Calculated properties

| compound | space group | system | theory | remark | result |
|---|---|---|---|---|---|
| MoSnO4 | Cmmm | - | DFT-PBEsol | - | density of electronic states g(E) within roughly 0.4 eV on either side of the Fermi level 0.437 states/eV per atom; highest spin moment of any atom 1.373 μ_B |
| Pt₅S₇Se₃ | P3m1, No. 156 | P3m1 atomic arrangement with 30% mixed pairs | DFT-PBE | doubtful: it includes the strain energy of another functional's geometry | formation enthalpy -0.3 eV/atom |
| Ba₂BiTaO₆ | R3̄, No. 148 | +1.6% biaxial (0001) strain at constant perpendicular cell length | DFT-PBEsol | - | CBM effective mass 0.50 m0 |
| AuHgPbAs2 | Cm | - | PET-MAD-S 1.6 (machine-learned potential) | - | formation enthalpy 0.0 eV/atom |
| Sr₂RuSnO₆ | P4/mmm, No. 123 | at a pressure of 8 GPa | DFT-PBE | not the ground state; doubtful | total magnetic moment per atom 0.2 μ_B/atom |
| Mg₃H₄O₅ | P3̄m1, No. 164 | -2% strain applied along the [11̄00] axis | r2SCAN+D3(BJ) | - | atomic volume 8 Å^3/atom |
| W₂Sn₂S₃Se₅ | P3m1, No. 156 | at a pressure of 8 GPa | PBE+D3(BJ) | - | atomic volume 19 Å^3/atom |
| Ta₂Nb₄AsP₅ | Cm, No. 8 | +1% strain applied along the [001] axis | TPSS | - | strain energy E_s 0.988 meV atom⁻¹; uniaxial stress (tension positive) 2.137 GPa |